DFT results

crystal; system; theory; remark; transition-state destabilization relative to the clean surface, both energies referenced to the gas (positive = less stable) [eV]
reaction Ru(cymene)(chd)* → Ru(cyclo[C(CH(CH2)(CH3))CHCHC(CH3)CHCH])(chd)* + H* on Ru(10-15) precovered with 5.9 O per nm²; 1.69 nm² cell, chd: 1,3-cyclohexadiene, cymene: p-cymene; optB88-vdW//rev-vdW-DF2; "the same calculation in rev-vdW-DF2 missed its lab check on clean surfaces' barriers; the layer rearranges into a higher form than its reference, and a lower one may exist; the search may have missed a lower arrangement of the layer; the clean surface was searched harder than the layer"; 2.15
the reaction H2* + Cl* → HCl* + H* on Al/Sc-terminated Al3Sc(111) precovered with 8.6 Cl per nm²; 1.16 nm² cell; rev-vdW-DF2; "this method missed its lab check on clean surfaces' barriers; it binds differently on the clean surface"; 0.69
reaction MoO2(acac)2* → MoO2(CH3C(O)CHC(CH2)O)(acac)* + H* on Mo(321) precovered with 16.2 B per nm²; 1.67 nm² cell, acac: acetylacetonate; r2SCAN+rVV10//rev-vdW-DF2; "the same calculation in rev-vdW-DF2 missed its lab check on clean surfaces' barriers; the clean surface was searched harder than the layer; it binds differently on the clean surface"; 3.62
reaction N2H4* → NH2NH* + H* on Rh(211) precovered with 1.7 hfac per nm²; 1.78 nm² cell, hfac: hexafluoroacetylacetonate; rev-vdW-DF2; "this method missed its lab check on clean surfaces' barriers; the layer has a lower arrangement that the search missed; the barrier may be too high, as the path starts above the reactants' lowest state; the layer rearranges into a higher form than its reference, and a lower one may exist; the search may have missed a lower arrangement of the layer; the clean surface's cell may differ in width"; -0.02
reaction AlH3(N(CH3)3)* → AlH2(N(CH3)3)* + H* on Al-terminated θ-CuAl2(001) precovered with 2.2 Me-amd per nm²; 1.83 nm² cell, Me-amd: N,N'-dimethylacetamidinate; RPBE//rev-vdW-DF2; "the layer has a lower arrangement that the search missed; the layer rearranges into a higher form than its reference, and a lower one may exist; the clean surface's cell may differ in width"; 1.54
reaction Si3H8* → SiH3SiH2* + SiH3* on Si-terminated CoSi2(111) precovered with 3.4 (EtCp) per nm²; 1.49 nm² cell; r2SCAN+rVV10//rev-vdW-DF2; "the same calculation in rev-vdW-DF2 missed its lab check on clean surfaces' barriers; the layer has a lower arrangement that the search missed; only an estimate, as no saddle converged; the clean surface's cell may differ in width; it binds differently on the clean surface"; 2.46
the reaction Ni(Me-amd)* → Ni* + Me-amd* on Si-terminated NiSi2(111) precovered with 15.6 Ni per nm²; 1.15 nm² cell, Me-amd: N,N'-dimethylacetamidinate; r2SCAN+rVV10//rev-vdW-DF2; "the same calculation in rev-vdW-DF2 missed its lab check on clean surfaces' barriers; the saddle has no imaginary mode on a rigid slab; the clean surface was searched harder than the layer"; 0.36
reaction Ir(EtCp)(chd)* → Ir(cyclo[CH2CHCHCHCHCH])(EtCp)* + H* on Ir(211) precovered with 7.7 CO per nm²; 1.82 nm² cell, chd: 1,3-cyclohexadiene; rev-vdW-DF2; "this method missed its lab check on clean surfaces' barriers; the clean surface's value is doubtful"; 2.90
reaction TiCpCl3* → Ti(cyclo[CCHCHCHCH])Cl3* + H* on Al-terminated γ-TiAl(110) precovered with 17.5 Al per nm²; 1.37 nm² cell; RPBE//rev-vdW-DF2; "the barrier may be too low, as DFT didn't follow the whole path; the saddle is mainly another motion than the bond's breaking; it binds differently on the clean surface"; -0.23
reaction Si2Cl6* → 2 SiCl3* on Co/Si-terminated CoSi(100) precovered with 0.6 iPr-dad per nm²; 1.56 nm² cell, iPr-dad: 1,4-diisopropyl-1,4-diazabutadiene; RPBE//rev-vdW-DF2; "the saddle is mainly another motion than the bond's breaking; the clean surface's cell may differ in width; further bonds break past the saddle"; 0.16
reaction HI* → H* + I* on Ru/Si-terminated CsCl-type RuSi(110) precovered with 5.1 I per nm²; 0.97 nm² cell; r2SCAN+rVV10//rev-vdW-DF2; "the same calculation in rev-vdW-DF2 missed its lab check on clean surfaces' barriers; the clean surface's value is doubtful"; 0.35
the reaction SiH2Cl2* → SiH2Cl* + Cl* on Ni/Si-terminated NiSi(111) precovered with 1.9 dmap per nm²; 1.54 nm² cell, dmap: 1-dimethylamino-2-propoxide; rev-vdW-DF2; "this method missed its lab check on clean surfaces' barriers; the layer has a lower arrangement that the search missed; the barrier may be too high, as the path starts above the reactants' lowest state; only an estimate, as no saddle converged; the clean surface's cell may differ in width; the clean surface's value is doubtful; it binds differently on the clean surface"; 0.27